DFT results

Within r²SCAN, MnTa2Te4 [C2/m] is found to have a highest spin moment in any atom-centred sphere of 4.27 μ_B.